Compound & Symmetry & System & Theory & Remark & Result \\
\hline
CsIBr2 & R-3m & (11-20) surface, 9.6 Å film & vdW-DF3-opt1 & - & EA 4.3 eV \\
trigonal HfNi$_3$Zn$_2$ & P-3m1, trigonal & cadmium atom occupying a zinc lattice site (CdZn) (next to 3 Hf, 8 Ni and 3 Zn), site fraction 1/12 & DFT-PBEsol & - & substitution energy 0.7 eV \\
tetragonal YbRu$_2$Ge$_2$ (100) surface & I4/mmm, tetragonal & 4.2 Å slab & DFT (LDA) & doubtful: it includes the strain energy of another functional's geometry & surface energy 2.0 J/m^2 \\
monoclinic Ge$_4$Si$_{11}$C & Cm, monoclinic & neutral carbon-on-silicon antisite (CSi) (site 11 of 11), supercell size: 32 atoms & HISS & - & N(E) within ~0.4 eV of E$_F$ 0.009 states/eV per atom \\
RuPd5GeSi2 & Amm2 & - & r²SCAN-L & - & calculated band gap 0.0 eV \\
MoSi2-type Ti$_2$Pd & - & lanthanum atom occupying a titanium lattice site (LaTi), 25% La substitution & r²SCAN+SOC & - & N(E) within ~0.4 eV of E$_F$ 1.123 states/eV per atom \\
KNaBeGeCl6 & R3 & - & evGW@r²SCAN & - & calculated band gap 7.2 eV \\
tetragonal CrCuAl (100) surface & P4/nmm, tetragonal & 8.8 Å slab & DFT-r2SCAN & - & mean nearest-neighbour (NN) spacing 2.396 Å; film thickness t from the outermost nuclear positions 7.446 Å; min. internuclear distance 2.169 Å \\
cubic Co$_3$CdN & Pm-3m, cubic & oxygen atom occupying a nitrogen lattice site (ON), site fraction 1/7 & DFT-PBEsol & - & N(E) within ~0.4 eV of E$_F$ 1.021 states/eV per atom; spin polarisation in the vicinity of the Fermi level -46.24 %; total spin moment m$_s$ of the cell 21.57 Bohr magnetons; maximum site-projected spin moment 1.063 Bohr magnetons \\
Sc5Sb4Bi & Immm & neutral Sc vacancy (site 1 of 3), 30-atom cell & r²SCAN+SOC & - & N(E) within ~0.4 eV of E$_F$ 0.305 states/eV per atom \\
Sc2CoIn & P4/mmm & (110) surface, 8.9 Å film & DFT-PBEsol & - & net magnetic moment μ 0.0 μ_B/atom \\
CuAl2-type FeGe$_2$ & - & - & PBEsol+DMFT & - & maximum dynamically screened moment of a d shell in the paramagnetic state 0.934 Bohr magnetons; maximum instantaneous local moment of a d shell 1.893 Bohr magnetons \\